DFT results

At the GGA-PBEsol level, rhombohedral Mg2CdZnS4 (#160) shows a m_e* of 0.28 m_e. According to GGA-PBEsol, cubic Sr2LuPO6 (#225) has a m_e* of 0.58 m_e. According to GGA-PBEsol, monoclinic BeZn3TeS3 (#8) has a m_e* of 0.22 m_e. At the TM level, BiCuO2 (P63/mmc) shows a m_e* of 0.40 m_e.